DFT results

| compound | system | functional | remark | result |
|---|---|---|---|---|
| the gas-phase dissociation AlMe2(iPr-amd)⁺ → AlMe(iPr-amd) + CH3⁺ | iPr-amd: N,N'-diisopropylacetamidinato | ωB97M-V//ωB97X-D3(BJ) | not checked against measurements | reaction energy for dissociation at 0 K 6.05 eV |
| CH2C(CH2)NC adsorbed on Ni-terminated δ-Ni2Si(100) (axes b < a < c) precovered with 8.6 SiCl per nm² | 1.05 nm² cell | rev-vdW-DF2 | this method missed its lab check on clean surfaces; the layer has a lower arrangement that the search missed; it binds differently on the clean surface | change in adsorption energy relative to the clean surface (positive = weaker binding) 3.46 eV |
| bilayer of GaSe-type GaInS2 (S-Ga-In-S from the bottom) on PtSe2 in AbC CbbC stacking | site letters run upward, cations lowercase and anions uppercase, layers constrained to equal in-plane lattice constants | rev-vdW-DF2 | not checked against measurements | ΔV (top vacuum − bottom vacuum) -280.0 mV |
| one Si atom on free-standing monolayer 1H-MoS2 with two S vacancies, one in each face and as close as they can be | at the transition state for passing through | RPBE-D3(0) on r²SCAN+rVV10 geometries | bonds of the sheet break open | total magnetic moment 4 Bohr magnetons |